bare W(110) surface, reaction HfCp2Me2 → C12H15Hf* + H* (by C-H scission; HfCp2Me2 = bis(cyclopentadienyl)dimethylhafnium), 1.13 nm² slab cell, gas phase at 10 Pa / transition-state theory on rev-vdW-DF2//r2SCAN+rVV10 (remark: this method missed its lab check on sticking probabilities; a higher saddle may lie on the way; a lower path may exist; the adsorbed molecule has a nearly broken bond; with estimated vibrations) / Arrhenius activation energy of the reaction from the adsorbed state (250 °C) 2.48 eV / log10 of the rate constant of the reaction from the adsorbed state in s⁻¹ (250 °C) -10.5
amorphous SiO2 with 4.1 OH per nm², reaction O-H* + HfCpCl3 → O-Hf(C5H5)Cl2* + HCl (HfCpCl3 = trichloro(cyclopentadienyl)hafnium), 1.45 nm² cell, gas at 10 Pa / transition-state theory on r2SCAN+rVV10 (remark: this method missed its lab check on sticking probabilities; a lower path may exist; one patch of a glass that a learned potential made; the slab has a lower form) / Arrhenius activation energy of the reaction from the adsorbed state (250 °C) 0.58 eV / log10 of the prefactor of the reaction from the adsorbed state in s⁻¹ (250 °C) 12.6 / log10 of the rate constant of the reaction from the adsorbed state in s⁻¹ (250 °C) 7.1 / log10 of the reverse rate constant in s⁻¹ (250 °C) 8.1 / log10 of the reaction probability per collision (250 °C) -2.2
amorphous Si₃N₄ with surface densities of 4.3 NH₂ and 4.3 NH per nm², reaction NH2* + aniline → NHPh* + NH3, 1.16 nm² slab cell, gas phase at 10 Pa / transition-state theory on r2SCAN+rVV10 (remark: this method missed its lab check on sticking probabilities; its edge-sharing tetrahedra may be unusually reactive; one patch of a glass that a learned potential made; the adsorbed and transition states count from slightly different forms of the surface; the slab has a lower form; with estimated vibrations) / Arrhenius activation energy of the reaction from the adsorbed state (250 °C) 1.80 eV / log10 of the prefactor of the reaction from the adsorbed state in s⁻¹ (250 °C) 11.6 / log10 of the rate constant of the reaction from the adsorbed state in s⁻¹ (250 °C) -5.7
bare Ru(0001) surface, reaction RuCp2 → C10H9Ru* + H* (by C-H scission; RuCp2 = bis(cyclopentadienyl)ruthenium) at a full inhibitor layer of 3-hexyne (bound by hexyne → C6H9* + ½ H2; 3.2 per nm²), less one molecule per cell,, 1.57 nm² slab cell, gas phase at 10 Pa / transition-state theory on r2SCAN+rVV10 (remark: not checked against measurements; an unconfirmed saddle; with estimated vibrations) / Arrhenius activation energy of the reaction from the adsorbed state (250 °C) 0.95 eV / log10 of the prefactor of the reaction from the adsorbed state in s⁻¹ (250 °C) 12.1 / log10 of the rate constant of the reaction from the adsorbed state in s⁻¹ (250 °C) 2.9 / log10 of the reverse rate constant in s⁻¹ (250 °C) 8.5 / log10 of the reaction probability per collision (250 °C) -8.8
amorphous Al2O3 with 7.2 OH per nm², reaction O-H* + AlMe3 → O-AlMe2* + CH4 (AlMe3 = trimethylaluminium) at a full inhibitor layer of bis(dimethylamino)dimethylsilane (bound by SiMe2(NMe2)2 + H* → SiC4H12N* + C2H7N; 1.8 per nm²), 1.11 nm² cell, gas at 10 Pa / transition-state theory on HSE06-D3(BJ)//r2SCAN+rVV10 (remark: not checked against measurements; one patch of a glass that a learned potential made; the slab has a lower form; with estimated vibrations) / Arrhenius activation energy of the reaction from the adsorbed state (250 °C) 1.13 eV / log10 of the rate constant of the reaction from the adsorbed state in s⁻¹ (250 °C) 2.3 / log10 of the reverse rate constant in s⁻¹ (250 °C) -7.3 / Arrhenius activation energy of desorption of the gaseous product (250 °C) 0.09 eV / log10 of the rate constant of desorption of the gaseous product in s⁻¹ (250 °C) 12.3 / log10 of the reaction probability per collision (250 °C) -1.6